crystal; system; functional; remark; result
slab model of the monoclinic ZrO2 (101) surface (P21/c, free-standing, 3 cation layers); zero adsorbate coverage; r²SCAN+rVV10; "not checked against measurements; it may have no barrier to the lower form; only metastable"; "specific surface energy (mean of both faces) 2.13 J m⁻²; energy measured from that of the bulk P21/c monoclinic structure 1843.7 meV per cation; energy relative to the most stable structure found for this film 413 meV per cation; absolute vacuum-level difference between the two surfaces 0.01 eV"
substrate-free Hf0.5Zr0.5O2 film with a thickness of 8 cation layers, cut parallel to the (110) plane of the polar Pca21 crystal; polar axis: c, ordering: alternate Hf/Zr planes, surface substitution: O → 2 F, count on each face: 1 per 37 Å² cell; r²SCAN+rVV10; not checked against measurements; "specific surface energy (mean of both faces, relative to the crystal and free HF and H2O at 0 K) 0.56 J m⁻²; total energy referenced to the monoclinic (P21/c) bulk crystal and isolated HF and H2O at T = 0 K 201.0 meV per cation; total energy of the corresponding bulk phase relative to the bulk m-phase (P21/c) 39.3 meV per cation; ΔE_rxn per O exchanged for 2 F (clean-slab reference, HF consumed, H2O formed, negative if favored) -3.217 eV; absolute vacuum-level difference between the two surfaces 0.00 eV; ionisation energy change ΔIE from the bare film (bulk band-edge reference, two-face average) 2.16 eV"
freestanding (101)-oriented tetragonal HfO2 (P42/nmc) thin film with a thickness of 5 cation layers; Miller indices referred to a 3.6 × 3.6 × 5.2 Å cell, 4 H2O adsorbed per 45 Å² surface cell on each side; r²SCAN on r²SCAN+rVV10 geometries; "the same calculation in r2SCAN+rVV10 missed its lab check; it may have no barrier to the lower form; only metastable"; "specific surface energy (mean of both faces, relative to the crystal and free H2O at 0 K) -0.38 J m⁻²; E_ads per H2O on the clean slab (negative if exothermic) -1.179 eV"